DFT results

At the ωB97M(2)//PBE0-D3(BJ) level, the gas-phase reaction MoHF4 → MoF3 + HF (remark: not checked against measurements) shows an enthalpy change of the reaction at 298 K of 58.6 kJ mol⁻¹.